Simulation summary

According to r2SCAN, an extra H atom in amorphous Ru50Ta50 (in one cell, at the highest saddle of the easiest endless path, with nearby atoms Ta 1.79, Ta 1.81, Ta 1.82 Å away) (remark: a learned potential made the glass) has an imaginary vibrational frequency of H in the fixed host (lowest of three modes) of 585 cm⁻¹, a second-highest of the three vibrational frequencies of H in the frozen host of 1767 1/cm and an ω_max of the three H vibrational modes in the frozen-host approximation of 1948 1/cm. At the r2SCAN level, an excess hydrogen atom in a-Cu₅₀Zr₅₀ (one structural model, bottleneck (highest saddle) of the easiest percolating pathway, distances to Zr: 1.95, 1.97, 2.00 Å) (remark: a learned potential made the glass) shows an imaginary vibrational frequency of H in the fixed host (lowest of three modes) of 648 cm⁻¹, a second-highest of the three vibrational frequencies of H in the frozen host of 1228 1/cm and an ω_max of the three H vibrational modes in the frozen-host approximation of 1657 1/cm.